Calculations on tetragonal CoLa2Sb3 (No. 129) with r²SCAN+rVV10 yield a formation energy per atom of -0.91 eV per atom.